Calculated properties

With hybrid DFT (HSE06), we obtain for a neutral Ge-on-Tl antisite in Tl2Cu2GeTe4 (Fmm2) (36-atom cell, from the pure elements) (remark: doubtful: it includes the strain energy of another functional's geometry) a formation energy of 1.88 eV. With hybrid DFT (HSE06), we obtain for a neutral In vacancy (site 4 of 5) in In₅GaAs₄Sb₂ (No. 25) (relative to the pure elements, supercell of 24 atoms) (remark: doubtful: it includes the strain energy of another functional's geometry) a formation energy of 2.92 eV. With DFT-PBEsol, we obtain for a neutral O vacancy (next to 1 Si) in Cd₂SnSiO₆ (No. 146) (relative to the pure elements, supercell of 40 atoms) a formation energy of 3.85 eV. With DFT (r2SCAN), we obtain for a neutral Pd-on-Rh antisite in LaRhPd2Al4 (R-3m) (32-atom cell, from the pure elements) a formation energy of 0.48 eV.